Q: What does PBEsol on HSE06 geometries give for the hafnium–vacancy complex (Hf_Al–V_N) in wurtzite AlN (charge 0, spin 1, about Cs symmetry, nucleus: N with 4 Al at 1.90 to 1.93 Å and 1 Hf at 2.90 Å, 2.9 Å from the atom with the most spin)?
A: The isotropic hyperfine parameter A_iso of ¹⁴N is 9.52 MHz, the ¹⁴N anisotropic hyperfine constant b (A∥ = a + 2b) is 1.01 MHz, the ¹⁴N NQCC is 0.62 MHz and the site spin magnetisation (Voronoi-cell integration) is 0.059 electrons.